Computed values

Task: estimate the r2SCAN meta-GGA result for Zr₂Mg (I4/mmm).
Answer: interband imaginary permittivity ε″ at 0.5 eV 53, interband imaginary permittivity ε″ at 0.75 eV 44, interband imaginary permittivity ε″ at 1 eV 38, interband imaginary permittivity ε″ at 1.25 eV 32, interband imaginary permittivity ε″ at 1.5 eV 30 and interband imaginary permittivity ε″ at 2 eV 23

Task: estimate the r2SCAN meta-GGA result for Ga₄Pt₂SrBa (Amm2).
Answer: interband imaginary permittivity ε″ at 0.5 eV 54, interband imaginary permittivity ε″ at 0.75 eV 32, interband imaginary permittivity ε″ at 1 eV 29, interband imaginary permittivity ε″ at 1.25 eV 25, interband imaginary permittivity ε″ at 1.5 eV 21 and interband imaginary permittivity ε″ at 2 eV 14

Q: What does r2SCAN meta-GGA give for RhNb₂Te₄ (C2/m)?
A: The interband imaginary permittivity ε″ at 3 eV is 15 and the interband imaginary permittivity ε″ at 5 eV is 9.7.

Q: What does r2SCAN meta-GGA give for Bi₂PtPd₈ (Immm)?
A: The interband imaginary permittivity ε″ at 0.5 eV is 111, the interband imaginary permittivity ε″ at 0.75 eV is 77, the interband imaginary permittivity ε″ at 1 eV is 56, the interband imaginary permittivity ε″ at 1.25 eV is 41, the interband imaginary permittivity ε″ at 1.5 eV is 33 and the interband imaginary permittivity ε″ at 2 eV is 20.

Task: estimate the r2SCAN meta-GGA result for IrNi (R-3m).
Answer: interband imaginary permittivity ε″ at 0.5 eV 111, interband imaginary permittivity ε″ at 0.75 eV 85, interband imaginary permittivity ε″ at 1 eV 62, interband imaginary permittivity ε″ at 1.25 eV 45, interband imaginary permittivity ε″ at 1.5 eV 36 and interband imaginary permittivity ε″ at 2 eV 27

Q: What does r2SCAN meta-GGA give for SnPtPd₂ (P4/mmm)?
A: The interband imaginary permittivity ε″ at 3 eV is 14 and the interband imaginary permittivity ε″ at 5 eV is 6.7.

Task: estimate the r2SCAN meta-GGA result for Am₂YO₆ (Immm).
Answer: interband imaginary permittivity ε″ at 3 eV 2.7 and interband imaginary permittivity ε″ at 5 eV 5.4

Task: estimate the r2SCAN meta-GGA result for Ba3Zn2Ge4 (C2/m).
Answer: interband imaginary permittivity ε″ at 0.5 eV 8.9, interband imaginary permittivity ε″ at 0.75 eV 14, interband imaginary permittivity ε″ at 1 eV 19, interband imaginary permittivity ε″ at 1.25 eV 14, interband imaginary permittivity ε″ at 1.5 eV 11 and interband imaginary permittivity ε″ at 2 eV 16